| Compound | Space group | System | Method | Remark | Result |
|---|---|---|---|---|---|
| CuGeP2 | I-42d | +2% biaxial strain in the (001) plane, other dimensions held | r2SCAN meta-GGA | - | avg. NN distance r_NN 2.304 Å; shortest Ge–neighbor distance in the first coordination shell 2.368 Å; first-shell Ge bond distance (max.) 2.368 Å |
| As2OSeS | P1 | - | HSE06 hybrid DFT | - | avg. NN distance r_NN 2.106 Å |
| Si4GeSn3 | Cmm2 | +4.5% (001) biaxial strain, out-of-plane dimension fixed | r2SCAN meta-GGA | - | avg. NN distance r_NN 2.571 Å; shortest Si–neighbor distance in the first coordination shell 2.511 Å; first-shell Si bond distance (max.) 2.662 Å |
| RbKAlF5 | Pmmm | under +1.5% shear between [010] and [100] | r2SCAN meta-GGA | - | avg. NN distance r_NN 2.061 Å; shortest Al–neighbor distance in the first coordination shell 1.788 Å; first-shell Al bond distance (max.) 1.860 Å |
| 1T-TaSe2 | - | +2% [1-100] uniaxial strain, lateral dimensions fixed | r²SCAN+D3(BJ) | - | avg. NN distance r_NN 2.594 Å; shortest Ta–neighbor distance in the first coordination shell 2.594 Å; first-shell Ta bond distance (max.) 2.603 Å |
| MoRh5 | P-62m | in the unit cell of MoPd5 | r2SCAN meta-GGA | - | avg. NN distance r_NN 2.743 Å; average Rh-site bond length (12 nearest neighbors) 2.758 Å |
| Sb | I4/mmm | - | r2SCAN meta-GGA | doubtful: the k-mesh, or the interpolation on it, may be too coarse | avg. NN distance r_NN 3.118 Å; lattice parameter a 3.118 Å; lattice parameter c 5.748 Å |
| YScCO | P63mc | in the unit cell of YAlCO | r2SCAN meta-GGA | - | avg. NN distance r_NN 2.057 Å; average first-shell bond length around the Sc site 1.947 Å |
| WAl | Pmma | in the unit cell of WIr | r2SCAN meta-GGA | - | avg. NN distance r_NN 2.665 Å; average Al-site bond length (12 nearest neighbors) 2.763 Å |
| Mo2ZrCN2 | P3m1 | on the lattice of Hf2ZrCN2 | r2SCAN meta-GGA | - | avg. NN distance r_NN 2.225 Å; average Mo-site bond length (6 nearest neighbors) 2.278 Å |
| ZrSi2O6 | Cm | in the unit cell of ZrTi2O6 | r2SCAN meta-GGA | - | avg. NN distance r_NN 1.864 Å; average first-shell bond length around the Si site 1.865 Å |
| ZnInAsTe | R3m | in the unit cell of ZnInAsSe | HSE06 hybrid DFT | - | avg. NN distance r_NN 2.470 Å; average Te-site bond length (4 nearest neighbors) 2.626 Å |
| BaGeO | R-3m | in the unit cell of BaGeF | r2SCAN meta-GGA | - | avg. NN distance r_NN 2.517 Å; average O-site bond length (7 nearest neighbors) 2.835 Å |
| RbO3Cl | P21/m | on the lattice of KO3Cl | HSE06 hybrid DFT | - | avg. NN distance r_NN 1.742 Å; average Rb-site bond length (9 nearest neighbors) 2.968 Å |
| Cu2ZnGeS4 | I-4 | in the unit cell of Cu2ZnSnS4 | r2SCAN meta-GGA | - | avg. NN distance r_NN 2.319 Å; average Ge-site bond length (4 nearest neighbors) 2.293 Å |
| AsNO | I212121 | on the lattice of PNO | r2SCAN meta-GGA | - | avg. NN distance r_NN 1.732 Å; average As-site bond length (4 nearest neighbors) 1.735 Å |